DFT results

DFT (r2SCAN) gives a Zn atom (bonded to 4 O; 3.68 Å from the defect) at interstitial H (charge -1; as H on metal; nearest metals Zn at 1.6 Å, Zn at 1.7 Å, Ga at 2.8 Å, Ga at 3.3 Å and Zn at 3.4 Å) in amorphous Ga-Zn oxide (Ga:Zn = 1:1) (remark: such values missed their lab check; a learned potential made the glass; usually not the lowest form at this charge; includes a lasting rearrangement of the glass) a quadrupole coupling C_Q of ⁶⁷Zn of 24.4 MHz and a field-gradient asymmetry η of 0.57.
HSE06 on r2SCAN geometries gives a Zn atom (bonded to 4 O at 1.90 to 2.08 Å) in a-In–Ga–Zn–O with cation ratio In:Ga:Zn = 1:3:6 (pristine, quenched model 5) (remark: such values missed their lab check; a learned potential made the glass) a quadrupole coupling C_Q of ⁶⁷Zn of -23.7 MHz.
DFT (r2SCAN) gives a Zn atom (bonded to 3 O and 1 H; to 4 O without the defect; 1.71 Å from the defect) at an O vacancy with one H 2.3 Å away (charge -1; as H on metal; the missing O was bonded to 2 In and 1 Zn; the metals nearest to the vacant site are In at 1.6 Å, In at 1.8 Å, Zn at 2.3 Å, Zn at 2.8 Å and Zn at 3.3 Å) in amorphous In-Ga-Zn oxide (In:Ga:Zn = 2:1:2) (remark: such values missed their lab check; a learned potential made the glass; metals trap two of the electrons, and in HSE06 such forms are almost never as stable as charge +1) a quadrupole coupling C_Q of ⁶⁷Zn of 33.8 MHz and a field-gradient asymmetry η of 0.44.
HSE06 on r2SCAN geometries predicts that a Zn atom (bonded to 4 O at 1.94 to 1.97 Å) in amorphous In-Zn oxide (In:Zn = 1:2) (defect-free, quenched sample 3) (remark: such values missed their lab check; a learned potential made the glass) has a quadrupole coupling C_Q of ⁶⁷Zn of 9.2 MHz.